When a surface Ta atom (bonded to 10 Ta, and to B of the adsorbate; level with the adsorbate-free surface's top heavy atom) beside the adsorbed product of the step BH3 → BH2* + H* on bare Ta(110) surface (adsorbate coverage of 0.81 per nm²) is calculated with RPBE ΔSCF on r2SCAN+rVV10 geometries (remark: its lab check passed, but had no case like this; the product may have lower forms), the Ta 4f7/2 BE (vs. EF, one-point calibration to experiment) is 22.00 eV and the ΔEB(Ta 4f7/2) relative to the substrate line is 0.44 eV.
When Zr on Al's site in α-Al2O3 [R-3c] (net spin 1 μB at charge 0 and 2 μB at charge -1) is calculated with r²SCAN (remark: from an extrapolated curve; such values missed their lab check), the relaxation energy in charge state -1, from the equilibrium geometry of charge state 0 is 1.13 eV and the Huang–Rhys factor in charge state -1, starting from the geometry of charge state 0 is 15.
We ran r2SCAN+rVV10 on a vacuum-separated HfO2 (001) slab containing 6 cation layers and constructed from the monoclinic structure (space group P21/c) (2×1 cell, bare, 1 Ba and 1 V_O per 53 Å² cell with Ba substituted for Hf, dopants in the middle layers) (remark: not checked against measurements) and found that its mean Δ bond vector, doped vs undoped, cation layer 1 from the surface, symmetrized over both faces is 0.04 Å, its mean Δ bond vector, doped vs undoped, cation layer 2 from the surface, symmetrized over both faces is 0.11 Å and its mean Δ bond vector, doped vs undoped, cation layer 3 from the surface, symmetrized over both faces is 0.41 Å.
When the band of the skeletal bend at SiH2 bonded to N and O (mixed with the skeletal bend at N bonded to two C and Si; N-Si stretch of SiH2 bonded to N and O; one mode per cell) at the reacting site before the step O-H* + O-SiH2(NEt2)* → (O)2SiH2* + HNEt2 (earlier: SiH2(NEt2)2 binds at O-H and loses NEt2 as HNEt2) on amorphous InGaZnO4 with 6.9 OH per nm² (1.2 nm² cell) is calculated with r2SCAN+rVV10 (remark: one small patch, and a learned potential made the glass), the share of the assigned vibration in the band is 22 %.
We ran r2SCAN ΔSCF on r2SCAN+rVV10 geometries on an F atom (in HF; bonded to H; accepting 2 H bonds from N, donating an H bond to N) of reacted ClF3 (split into ClF2 (with no bond to the surface) and F (on H)) on AlN(0001) with 0.75 ML NH2 and 0.25 ML NH3 together capping every top Al atom (adsorbate coverage of 1.00 per nm²) (remark: its lab check passed, but had no case like this; the slab has an unscreened polarization field; the slab's own field lowers the top's lines by roughly 0.55 eV against the substrate's; other products may be lower) and found that its EB(F 1s) (adsorbate-free surface E_vac = 0, calibrated to one experimental line) is 687.47 eV.
When the aqueous cleavage of the Si-N bond of SiF3-NHSiH3 (a cluster model of silicon nitride) by H3PO4 (2 further explicit waters, etchant at 1 mol/L, associative path) is calculated with ωB97M-V/SMD//B3LYP-D4 (remark: this method missed its lab check; no saddle was found, so a constrained structure stands in for it), the electronic energy of the third transition state (Si–N bond breaking) with respect to the separated reactants is -34.4 kJ mol⁻¹.
When an ordered monolayer of the carboxylic acid C8H8O2 (R-COOH → RCOO* + ½ H2, R = benzyl) on pristine RuAl(110) (coverage 3.19 molecules nm⁻², 2 per surface cell) is calculated with BEEF-vdW on rev-vdW-DF2 geometries (remark: not checked against measurements; r2SCAN+rVV10's magnetism here may be an artefact), the substrate workfunction (WF) before SAM deposition is 4.91 eV.
When Na on Cd's site at the perfect screw dislocation in CdTe [F-43m] (Burgers vector 1/2⟨110⟩, line along ⟨110⟩, core structure: shuffle set, in the middle of a six-membered ring, one defect per 18.5 Å of line) is calculated with r²SCAN, the shortest interatomic distance to Na at the core in charge state -1 is 3.05 Å, the q_Löwdin(Na) at the dislocation core, defect charge q = -1 is 0.61 e, the separation between the most favourable binding site and the centre of the dislocation core in charge state -1 is 1.5 Å and the excess Voronoi cell volume in the defect-free core at its preferred segregation site (charge state -1) is -0.9 %.